Calculated properties

formula; system; method; remark; PE vs. resting slab + distant projectile [eV]
α-cristobalite SiO2(101) with 2.4 OSiMe3 and 2.4 OH per nm²; one impact of a neutral 25 eV Ar atom, incident along the normal, on a line that passes 1.79 Å from H 0.4 Å above the top and 1.19 Å from H 0.1 Å below the top, slab at 0 K, at the moment of the greatest force on the projectile; r²SCAN+rVV10 on r²SCAN geometries; "not checked against measurements; one trajectory, not a mean"; 13.65
fluorinated m-HfO2(-111) (18.3 F/nm²); one impact of a neutral 25 eV Ar atom, incident at 30° from the normal, on a line that passes 1.02 Å from F 1.2 Å above the top and 1.97 Å from F 1.0 Å above the top, slab at 0 K, at the moment of the greatest force on the projectile; PBEsol on r²SCAN geometries; "not checked against measurements; one trajectory, not a mean"; 6.41